Simulation summary

Q: What does DFT (r2SCAN) give for Nb substituting for Ti in Ti3Pt [Pm-3n] (1 in 24)?
A: The density of states within about 0.4 eV of the Fermi energy is 1.107 states/eV per atom.

Q: What does hybrid DFT (HSE06) give for In5Ga2As2Sb5 [#8]?
A: The density of states within about 0.4 eV of the Fermi energy is 0.047 states/eV per atom.